Calculated properties

Calculations on HfNbMnFe in P4mm with r²SCAN yield an enthalpy of formation of 0.0 eV per atom.
Calculations on Bi2ZnCoO6 in R3 with r2SCAN+U yield an enthalpy of formation of -1.3 eV per atom.
Calculations on Rb2CrSnCl6 in C2/m with r2SCAN+U+rVV10 yield an enthalpy of formation of -1.7 eV per atom.
Calculations on La2TiGe6 in Fm-3m with r²SCAN yield an enthalpy of formation of -0.6 eV per atom.
Calculations on La3CoAg2 in Cmmm with r²SCAN yield an enthalpy of formation of -0.1 eV per atom.
With r2SCAN+rVV10, we obtain for Ba5Sn2Bi5 in C2/m an enthalpy of formation of -0.9 eV per atom.
With r²SCAN, we obtain for MnPt4CuGa2 in P4/mmm an enthalpy of formation of -0.6 eV per atom.
Calculations on Mn2C in P-31m with r²SCAN yield an enthalpy of formation of 0.0 eV per atom.
Calculations on CuMgAuO4 in Imma with r2SCAN+U yield an enthalpy of formation of -1.1 eV per atom.
Calculations on ZrPdSn in Pnma with r²SCAN yield an enthalpy of formation of -0.7 eV per atom.
Calculations on Ac2RhCl in R-3m with r2SCAN+rVV10 yield an enthalpy of formation of -1.4 eV per atom.
With r²SCAN, we obtain for CsLaSiO4 in P2_1/m an enthalpy of formation of -3.1 eV per atom.